Simulation summary

1. CsMnBiCl6 (space group P312): r2SCAN mean electron mass 1.26 electron masses
2. wolframite-type InVO4 (space group P2/c), +2.4% biaxial strain in (001), no Poisson relaxation: PBEsol mean electron mass 1.85 electron masses
3. manganese zirconium oxide MnZrO3 (space group R3c): LDA (remark: doubtful) mean electron mass 2.03 electron masses
4. Sb7O5F11 (space group C2), at 7.5 GPa: r2SCAN mean electron mass 1.08 electron masses
5. NaBrI6 (space group R-3m): r2SCAN mean electron mass 0.21 electron masses
6. beryllium mercury zinc selenide BeHgZn3Se5 (space group C222), C2 atomic arrangement with 40% mixed pairs: r2SCAN mean electron mass 0.13 electron masses
7. tetragonal SiS2, under 6 GPa: r2SCAN mean electron mass 0.40 electron masses
8. C34H16 (space group P21/c), biaxially strained by -2.25% in the (001) plane: PBEsol+D3(BJ) mean electron mass 1.29 electron masses
9. C14H4Se12 (space group P21): HSE06+D3 (remark: doubtful: two programs disagree under rVV10) mean electron mass 3.74 electron masses
10. Ba3SrPd4Te4 (space group C2), +1.5% biaxial strain in the (010) plane, other dimensions held: r2SCAN mean electron mass 0.15 electron masses
11. CuAl3As2Te2 (space group P-4m2): PBEsol mean electron mass 0.38 electron masses
12. lead cadmium selenide Pb3Cd2Se5 (space group R-3m): BLYP mean electron mass 0.18 electron masses